At the GGA-PBEsol level, CaPbCdO₂ICl [Cm, monoclinic] (remark: without LO-TO splitting) shows a highest Γ-point phonon frequency of 493 cm^-1.

According to MACE-MPA-0+D3(BJ) (machine-learned potential), ZnSiO3 [Amm2] (remark: without LO-TO splitting) has a highest Γ-point phonon frequency of 960 cm^-1.

At the HSE level, AgSbS [Pmn2₁, orthorhombic] (remark: without LO-TO splitting) shows a highest Γ-point phonon frequency of 334 cm^-1.

At the r²SCAN level, Ba₂Cd₂Au₄LiZn [C222, orthorhombic] (remark: without LO-TO splitting) shows a highest Γ-point phonon frequency of 252 cm^-1.

At the MACE-MPA-0 (machine-learned potential) level, Ta₂W₂Nb [I4mm, tetragonal] (remark: without LO-TO splitting) shows a highest Γ-point phonon frequency of 223 cm^-1.

According to SG4, WAg₂Cu [P4/mmm, tetragonal] (remark: without LO-TO splitting) has a highest Γ-point phonon frequency of 207 cm^-1.

At the PET-OMAD-S (machine-learned potential) level, Al2InP3 [P6322] (remark: without LO-TO splitting) shows a highest Γ-point phonon frequency of 342 cm^-1.

According to GGA-PBEsol, Hf2Ti2O [P4/mmm] (remark: without LO-TO splitting) has a highest Γ-point phonon frequency of 496 cm^-1.

According to HSEsol, AgIr2Cu [P4/mmm] (remark: without LO-TO splitting) has a highest Γ-point phonon frequency of 244 cm^-1.

At the DFT-LDA level, Ag₂CdGeSe₂Te₂ [C2, monoclinic] (remark: without LO-TO splitting) shows a highest Γ-point phonon frequency of 252 cm^-1.

According to GGA-PBEsol, CaRuRhAs₂ [I-4m2, tetragonal] (remark: without LO-TO splitting) has a highest Γ-point phonon frequency of 269 cm^-1.

At the r²SCAN level, ZrTi₃S₈ [R-3m, rhombohedral] (at 6 GPa) (remark: without LO-TO splitting) shows a highest Γ-point phonon frequency of 401 cm^-1.

At the r²SCAN level, Mn₂CoGe [F-43m, cubic] (+3% shear strain between [110] and [001]) (remark: doubtful: the run may have ended in a false, metastable or unconverged electronic or spin state; without LO-TO splitting) shows a highest Γ-point phonon frequency of 280 cm^-1.

According to HSE, B1 yttrium(III) nitride (+3% uniaxial strain along [001], other dimensions held) (remark: without LO-TO splitting) has a highest Γ-point phonon frequency of 218 cm^-1.

According to GGA-PBEsol, Ca₂InCuP₂ [P-6m2, hexagonal] (on the lattice of Ca2AuCuP2) (remark: without LO-TO splitting) has a highest Γ-point phonon frequency of 396 cm^-1.

According to r²SCAN, Al₄NP₂As [Pmm2, orthorhombic] (-1% uniaxial strain along [001]) (remark: without LO-TO splitting) has a highest Γ-point phonon frequency of 538 cm^-1.

At the vdW-DF-cx level, 1T-titanium disulphide (+3.6% shear strain between [1-100] and [11-20]) (remark: without LO-TO splitting) shows a highest Γ-point phonon frequency of 377 cm^-1.

According to r²SCAN, TiAl₂Si [I4/mmm, tetragonal] (remark: without LO-TO splitting) has a highest Γ-point phonon frequency of 396 cm^-1.

According to GGA-PBEsol, Sc₃IrGa₂AlGe₂ [Amm2, orthorhombic] (remark: without LO-TO splitting) has a highest Γ-point phonon frequency of 344 cm^-1.

According to HSE, ReB2 [R-3m] (remark: without LO-TO splitting) has a highest Γ-point phonon frequency of 889 cm^-1.

According to PET-MAD-S 1.6 (machine-learned potential), YHf2N3 [I4/mmm] (remark: without LO-TO splitting) has a highest Γ-point phonon frequency of 523 cm^-1.

At the r²SCAN level, GaAlP₂ [P-4m2, tetragonal] (at 4.5 GPa) (remark: without LO-TO splitting) shows a highest Γ-point phonon frequency of 467 cm^-1.

At the GGA-PBEsol level, gallium orthoniobate [C2/m, monoclinic] (+1.5% biaxial strain in the (001) plane) (remark: without LO-TO splitting) shows a highest Γ-point phonon frequency of 901 cm^-1.

At the SevenNet-0 (machine-learned potential) level, CdGaAlSSe₃ [P1, triclinic] (+2% biaxial strain in the (001) plane, other dimensions held) (remark: without LO-TO splitting) shows a highest Γ-point phonon frequency of 374 cm^-1.

At the r²SCAN level, Zn₈Al [I4/mmm, tetragonal] (remark: without LO-TO splitting) shows a highest Γ-point phonon frequency of 237 cm^-1.

According to PET-MAD-S 1.6 (machine-learned potential), Ag₂AlAsS₄ [P1, triclinic] (+2.4% biaxial strain in the (001) plane) (remark: without LO-TO splitting) has a highest Γ-point phonon frequency of 500 cm^-1.

According to GGA-PBEsol, Ti₄CN₂ [I-4m2, tetragonal] (remark: without LO-TO splitting) has a highest Γ-point phonon frequency of 676 cm^-1.

According to GGA-PBEsol, WCo₄Al₃ [I4/mmm, tetragonal] (remark: without LO-TO splitting) has a highest Γ-point phonon frequency of 387 cm^-1.

At the r²SCAN level, GaAl₄N₂P₃ [I-4m2, tetragonal] (remark: without LO-TO splitting) shows a highest Γ-point phonon frequency of 616 cm^-1.

At the PET-MAD-S 1.6 (machine-learned potential) level, RuCu₃ [Pmmm, orthorhombic] (remark: without LO-TO splitting) shows a highest Γ-point phonon frequency of 241 cm^-1.

At the MACE-MPA-0 (machine-learned potential) level, InGa₅B₂P₈ [R3m, rhombohedral] (remark: without LO-TO splitting) shows a highest Γ-point phonon frequency of 578 cm^-1.

At the GGA-PBEsol level, AcOH [R-3m, rhombohedral] (remark: without LO-TO splitting) shows a highest Γ-point phonon frequency of 872 cm^-1.